Calculated properties

DFT (LDA) gives the hexagonal CuKTe (112̄0) surface (P6̄m2) (film 15.4 angstroms in thickness) an ionization potential of 3.88 eV.

r2SCAN+D4 gives a neutral v_S center (site 3 of 3) in monoclinic Ca₆S₅ (C2/m) (supercell size: 33 atoms, chemical potential limit: S-rich) a formation energy E_f of 5.42 eV.